tetragonal Cs$_3$AuI$_2$ [I4/mmm]; DFT (r2SCAN); density ρ: 4.205 g/cm^3; avg. NN distance r$_{NN}$: 3.763 Å; a: 5.418 Å; lattice constant c: 22.86 Å; average Cs-site bond length (6 nearest neighbors): 3.825 Å
orthorhombic In$_3$B$_2$As$_5$ [Imm2]; DFT (r2SCAN) (remark: doubtful: two programs disagree under PBEsol); density ρ: 5.677 g/cm^3
fluorite-type strontium dibromide; DFT (r2SCAN) (remark: doubtful: two programs disagree under PBEsol); density ρ: 4.039 g/cm^3 [measured: SrBr2 (P4/n): density 4216 kg/m³ (297 K)]
W2NbVTe8 [Imm2]; r2SCAN+rVV10; density ρ: 8.035 g/cm^3; avg. NN distance r$_{NN}$: 2.732 Å; a: 3.600 Å; lattice parameter b: 28.29 Å; lattice constant c: 6.221 Å; average distance between V and its 6 nearest neighbours: 2.726 Å
monoclinic LaY$_3$In$_4$O$_{12}$ [Pm]; DFT (r2SCAN); density ρ: 6.639 g/cm^3; avg. NN distance r$_{NN}$: 2.177 Å; a: 5.544 Å; lattice parameter b: 8.148 Å; lattice constant c: 5.852 Å; angle β between the conventional lattice vectors a and c: 90.03 °
tetragonal Sr$_2$CrO$_2$Cl$_2$ [I4/mmm]; DFT (r2SCAN) (remark: not the ground state); density ρ: 4.298 g/cm^3; avg. NN distance r$_{NN}$: 2.441 Å; a: 4.037 Å; lattice constant c: 15.65 Å; average Cr-site bond length (4 nearest neighbors): 2.019 Å
CaFePtSi2 [I-4m2]; DFT (r2SCAN); density ρ: 7.179 g/cm^3; avg. NN distance r$_{NN}$: 2.506 Å; a: 4.011 Å; lattice constant c: 9.984 Å; average Fe-site bond length (4 nearest neighbors): 2.356 Å
hexagonal SrPd$_2$Al$_3$ [P6/mmm]; DFT (r2SCAN); density ρ: 5.601 g/cm^3; avg. NN distance r$_{NN}$: 2.741 Å; a: 5.577 Å; lattice constant c: 4.198 Å; average Pd-site bond length (6 nearest neighbors): 2.645 Å
monoclinic MoTeSe [Cm]; r2SCAN+rVV10; density ρ: 7.161 g/cm^3; avg. NN distance r$_{NN}$: 2.591 Å; a: 14.00 Å; lattice parameter b: 3.425 Å; lattice constant c: 10.41 Å; angle β between the conventional lattice vectors a and c: 122.5 °
trigonal AuPd [P3m1]; DFT (r2SCAN); density ρ: 15.49 g/cm^3; avg. NN distance r$_{NN}$: 2.803 Å; a: 2.834 Å; lattice constant c: 9.354 Å; average Au-site bond length (12 nearest neighbors): 2.868 Å
monoclinic Pb$_2$HgSeS$_2$ [C2/c]; DFT (PBEsol); density ρ: 8.307 g/cm^3; avg. NN distance r$_{NN}$: 2.735 Å; a: 7.234 Å; lattice constant c: 7.212 Å; angle β between the conventional lattice vectors a and c: 112.3 °; average Hg-site bond length (6 nearest neighbors): 2.860 Å
monoclinic BaSi$_4$O$_9$ [C2]; DFT (r2SCAN); density ρ: 4.110 g/cm^3; avg. NN distance r$_{NN}$: 1.708 Å; a: 7.087 Å; lattice parameter b: 11.32 Å; lattice constant c: 4.319 Å; angle β between the conventional lattice vectors a and c: 113.3 °
tetragonal Li$_2$YLuS$_4$ [I-4m2]; DFT (r2SCAN); density ρ: 4.206 g/cm^3; avg. NN distance r$_{NN}$: 2.679 Å; a: 5.375 Å; lattice constant c: 11.09 Å; average distance between Lu and its 6 nearest neighbours: 2.679 Å; average distance between Y and its 6 nearest neighbours: 2.702 Å
hexagonal CuGeNS [P6$_3$mc]; DFT (r2SCAN); density ρ: 3.737 g/cm^3; a: 3.840 Å; lattice constant c: 12.69 Å
trigonal NaCu$_3$S$_2$ [P-3m1]; DFT (r2SCAN); density ρ: 3.725 g/cm^3; avg. NN distance r$_{NN}$: 2.335 Å; a: 5.046 Å; lattice constant c: 5.615 Å; average Na-site bond length (6 nearest neighbors): 3.149 Å
monoclinic Cs$_2$Al$_2$As$_2$S [C2/m]; DFT (r2SCAN); density ρ: 4.019 g/cm^3; avg. NN distance r$_{NN}$: 2.674 Å; a: 13.28 Å; lattice parameter b: 4.084 Å; lattice constant c: 8.858 Å; angle β between the conventional lattice vectors a and c: 120.4 °
tetragonal AuAg$_3$ [I4/mmm]; DFT (r2SCAN); density ρ: 12.47 g/cm^3; avg. NN distance r$_{NN}$: 2.901 Å; a: 4.103 Å; lattice constant c: 8.233 Å; average Ag-site bond length (12 nearest neighbors): 2.904 Å
tetragonal yttrium titanium molybdenum oxide Y2TiMoO8 [I-4]; hybrid DFT (HSE06); density ρ: 5.152 g/cm^3; avg. NN distance r$_{NN}$: 1.891 Å; a: 5.128 Å; lattice constant c: 11.02 Å; average Ti-site bond length (4 nearest neighbors): 1.836 Å
L12 niobium trialuminide; DFT (r2SCAN); density ρ: 4.615 g/cm^3; avg. NN distance r$_{NN}$: 2.807 Å; a: 3.970 Å; average Nb-site bond length (12 nearest neighbors): 2.807 Å [measured: NbAl3 (I4/mmm): density 4.54 g/cm³]
ZnAl2SnBi4 [I-42m]; DFT (r2SCAN); density ρ: 6.654 g/cm^3; avg. NN distance r$_{NN}$: 2.755 Å; a: 6.440 Å; lattice constant c: 12.93 Å; average Bi-site bond length (4 nearest neighbors): 2.794 Å
SnS2 [Pa-3]; hybrid DFT (HSE06); density ρ: 3.834 g/cm^3; avg. NN distance r$_{NN}$: 2.360 Å; a: 6.817 Å; average distance between Sn and its 6 nearest neighbours: 2.935 Å [measured: SnS2 (hexagonal, P-3m1): density 4.5 g/cm³]
tetragonal Y$_4$Pt$_3$Pd [P4/mmm]; DFT (r2SCAN); density ρ: 10.26 g/cm^3; avg. NN distance r$_{NN}$: 3.016 Å; a: 4.920 Å; lattice constant c: 7.000 Å; average Pt-site bond length (8 nearest neighbors): 3.017 Å
cubic CoMgSb [F-43m]; DFT (r2SCAN); density ρ: 6.293 g/cm^3; avg. NN distance r$_{NN}$: 2.600 Å; a: 6.004 Å; average Mg-site bond length (4 nearest neighbors): 2.600 Å
tetragonal Sc$_2$RuPd [P4/mmm]; DFT (PBEsol); density ρ: 7.460 g/cm^3; avg. NN distance r$_{NN}$: 2.760 Å; a: 3.225 Å; lattice constant c: 6.365 Å; average Pd-site bond length (8 nearest neighbors): 2.824 Å